Calculated properties

Task: estimate the optB88-vdW result for SbTaCl$_{8}$ (Cmmm, no. 65) (at 0.5 gigapascals).
Answer: computed smallest direct gap 1.369 eV

Task: estimate the bond-order (force field) result for ZnCd$_{4}$Te$_{5}$ (Imm2, no. 44) ((001) biaxial strain, ε = -2%).
Answer: energy relative to the unstrained cell 4.460 meV/atom and mean in-plane stress, positive in tension -1.099 GPa